Computed values

r2SCAN meta-GGA predicts that the (100) surface of ScRhCuSi2 [I-4m2] (3.8 Å film) has a calculated energy gap of 0.0 eV.